With r2SCAN meta-GGA, we obtain for dissolved Pd in W2C [No. 162] (rich limits set by the pure elements or spontaneous vacancies, ignoring other compounds) (remark: this method missed its lab check) an equilibrium activation energy for diffusion by the W vacancy mechanism, relative to its most stable site (W-rich limit) of 4.18 eV and an activation energy for W-vacancy-mediated diffusion at equilibrium under C-rich conditions, referenced to the most stable site of 4.14 eV.